Calculations on the band of the bend of CH bonded to two C and Ru (mixed with the C-C stretch of CH bonded to two C and Ru; the 3rd highest in wavenumber of 5 such; 5 modes per cell) at the reacting site after the step Ru(EtCp)2 → C14H17Ru* + H* (Ru(EtCp)2 dissociates at a C-H bond of an ethyl's CH3) on bare Ir(111) (1.0 nm² cell) with r2SCAN+rVV10 (remark: such values missed their lab check in r2SCAN+rVV10; the product may have lower forms) yield an intensity-weighted ⟨ν̃_harm⟩ of 1053 1/cm and a harmonic wavenumber with deuterium substituted for hydrogen of 801 1/cm.

With PBEsol, we obtain for the band of the bend of OH bonded to Hf (mixed with the Hf-O stretch of OH bonded to Hf; torsion of OH bonded to Si; one mode per cell) at the reacting site after the step Hf-O-H* + InMe3 → Hf-O-InMe2* + CH4 (earlier: HfCl4 binds at O-H and loses Cl as HCl, then H2O replaces the grafted group's Cl with OH, releasing HCl (three times)) on α-cristobalite SiO2(101) with 4.9 single silanols per nm² (1.6 nm² cell) (remark: such values missed their lab check in r2SCAN+rVV10; noisy force constants; the product may have lower forms) a ν̃_harm of 520 1/cm.

With PBEsol, we obtain for the band of the Hf-O stretch of O bonded to three Hf and Mo (mixed with the Hf-O stretch of O bonded to Hf and Mo; Mo-O stretch of O bonded to three Hf and Mo; one mode per cell) at the reacting site before the step O-H* + O-MoO2Cl* → (O)2MoO2* + HCl (earlier: MoO2Cl2 binds at O-H and loses Cl as HCl) on hydroxylated monoclinic HfO2(-111) slab carrying 2.3 bridging and 2.3 terminal OH groups per square nanometer (simulation cell of 1.3 nm²) (remark: such values missed their lab check in r2SCAN+rVV10; other bonds also changed, which the equation doesn't show; less sure, as it couples to atoms that were held) a ν̃_harm of 525 1/cm.

Calculations on the band of the antisymmetric C-H stretch of CH3 bonded to Si (6 modes per cell) at the reacting site after the step SiMe3(NMe2) → SiMe3* + NMe2* on Ru(0001)-(2×2)-O (hcp hollow, 1/4 ML) (simulation cell of 1.0 nm²) with r2SCAN+rVV10 (remark: such values missed their lab check in r2SCAN+rVV10; the product may have lower forms) yield an intensity-weighted ⟨ν̃_harm⟩ of 3090 1/cm, a band position with Morse anharmonic correction of 2962 1/cm and a harmonic wavenumber with deuterium substituted for hydrogen of 2285 1/cm.

Calculations on the band of the rock of CH3 bonded to Al and Mo (the higher in wavenumber of 2 such; one mode per cell) at the reacting site after the step AlHMe2 → AlMe2* + H* on bare Mo(110) (1.1 nm² cell) with r2SCAN+rVV10 (remark: such values missed their lab check in r2SCAN+rVV10; the product may have lower forms) yield a ν̃_harm of 642 1/cm and a harmonic wavenumber with deuterium substituted for hydrogen of 489 1/cm.

Calculations on the band of the symmetric N-H stretch of weakly hydrogen-bonded NH2 bonded to Hf and Si (one mode per cell) at the reacting site before the step N-Hf(NH2)(NEtMe)2* + NH3 → N-Hf(NH2)2(NEtMe)* + HNEtMe (earlier: Hf(NEtMe)4 binds at N-H and loses NEtMe as HNEtMe, then NH3 replaces the grafted group's NEtMe with NH2, releasing HNEtMe) on (0001) surface of β-Si3N4 bearing 6.0 NH2 and 6.0 NH per square nanometer (simulation cell of 1.5 nm²) with PBEsol (remark: such values missed their lab check in r2SCAN+rVV10) yield a ν̃_harm of 3362 1/cm.

With r2SCAN, we obtain for a boron–hydrogen defect pair (B_Ga–H_i) in gallium arsenide (charge +1, Cs symmetry, local vibrational mode: the 4th highest of 6) (remark: the structure may be metastable in r2SCAN) a ν_harm of 492 1/cm and a harmonic local-mode frequency with boron-10 substituted for the defect's boron-11 atom of 515 1/cm.

With RPBE at r2SCAN's lattice, we obtain for Be on Ga's site next to S on N's site in wurtzite GaN [P63mc] (charge 0, Cs symmetry, local vibrational mode: the 3rd highest of 5, mostly of atoms other than the defect's Be, in a phonon gap) (remark: its lab check passed, but had no case like this) a ν_harm of 401 1/cm.

With PBEsol at r2SCAN's lattice, we obtain for a nitrogen–sodium defect pair (N_O–Na_Mg) in magnesium oxide (charge +4, Cs symmetry, local vibrational mode: the highest of 3) (remark: its lab check passed, but had no case like this) a ν_harm of 946 1/cm.

With r2SCAN, we obtain for a carbon–fluorine defect pair (C_Si–F_C) in 4H-silicon carbide (4H polytype, charge +2, Cs symmetry, local vibrational mode: the 3rd highest of 3, mostly of atoms other than the defect's C and F, in a phonon gap) (remark: its lab check passed, but had no case like this) a ν_harm of 686 1/cm.

With PBEsol, we obtain for the band of the bend of NH bonded to Al and Hf (mixed with the bend of NH bonded to three Al; the higher in wavenumber of 2 such; one mode per cell) at the reacting site before the step N-H* + N-Hf(NH2)3* → (N)2Hf(NH2)2* + NH3 (earlier: HfCl4 binds at N-H and loses Cl as HCl, then NH3 replaces the grafted group's Cl with NH2, releasing HCl (three times)) on AlN(10-10) slab with a single H adsorbed on every top-layer N and a single NH2 on every top-layer Al (simulation cell of 0.9 nm²) (remark: another conformer than in r2SCAN+rVV10) a ν̃_harm of 914 1/cm.

With PBEsol at r2SCAN's lattice, we obtain for a carbon–carbon defect pair (C_P–C_P) in indium phosphide (charge +2, Cs symmetry, local vibrational mode: the 2nd highest of 5, in a phonon gap) (remark: its lab check passed, but had no case like this) an ω_harm (64-site cell, 1 k-point) of 249 1/cm.